Calculated properties

With ωB97X-D3(BJ), we obtain for the transition state of the gas-phase protolysis MoO(NH2)2Cl2 + NH3 → MoO(NH2)3Cl + HCl (singlet path, step 1 of 2) a Mo-Cl distance (bond that the reaction breaks) of 3.30 Å, a Mo-Cl Mayer bond order (bond that the reaction breaks) of 0.28, a H-N distance (bond that the reaction breaks) of 1.06 Å, a H-N Mayer bond order (bond that the reaction breaks) of 0.83, a Mo-N distance (bond that the reaction forms) of 2.19 Å and a Mo-N Mayer bond order (bond that the reaction forms) of 0.63. Calculations on the gas-phase formation of MoO$_{2}$(CH$_{3}$)Cl and Ga(CH$_{3}$)$_{2}$Cl from MoO$_{2}$Cl$_{2}$ and Ga(CH$_{3}$)$_{3}$ via ligand exchange with ωB97X-D3(BJ) yield a Mo-Cl distance (reacting bond in the first reactant) of 2.24 Å, a Mo-Cl Mayer bond order (reacting bond in the first reactant) of 1.00, a Hirshfeld charge on the Mo in the first reactant of 0.89 e, a Ga-C distance (reacting bond in the second reactant) of 1.97 Å, a Ga-C Mayer bond order (reacting bond in the second reactant) of 1.03 and a Hirshfeld charge on the Ga in the second reactant of 0.52 e. Calculations on the gas-phase formation of MoO(CH$_{3}$)$_{3}$Cl and Al(CH$_{3}$)$_{2}$Cl from MoO(CH$_{3}$)$_{2}$Cl$_{2}$ and Al(CH$_{3}$)$_{3}$ via ligand exchange with ωB97X-D3(BJ) yield a Mo-Cl distance (reacting bond in the first reactant) of 2.27 Å, a Mo-Cl Mayer bond order (reacting bond in the first reactant) of 1.05, a Hirshfeld charge on the Mo in the first reactant of 0.80 e, a Al-C distance (reacting bond in the second reactant) of 1.96 Å, a Al-C Mayer bond order (reacting bond in the second reactant) of 1.05 and a Hirshfeld charge on the Al in the second reactant of 0.59 e. With ωB97X-D3(BJ), we obtain for the gas-phase silylation Mo((CH3)3CN)2Cl2 + SiH4 → Mo((CH3)3CN)2(SiH3)Cl + HCl a Mo-Cl distance (reacting bond in the first reactant) of 2.29 Å, a Mo-Cl Mayer bond order (reacting bond in the first reactant) of 0.93, a Hirshfeld charge on the Mo in the first reactant of 0.70 e, a H-Si distance (reacting bond in the second reactant) of 1.48 Å and a H-Si Mayer bond order (reacting bond in the second reactant) of 0.96. With ωB97X-D3(BJ), we obtain for the gas-phase abstraction MoCp2Cl2 + CH3 → MoCp2Cl + CH3Cl a Mo-Cl distance (reacting bond in the first reactant) of 2.44 Å, a Mo-Cl Mayer bond order (reacting bond in the first reactant) of 0.91 and a Hirshfeld charge on the Mo in the first reactant of 0.50 e.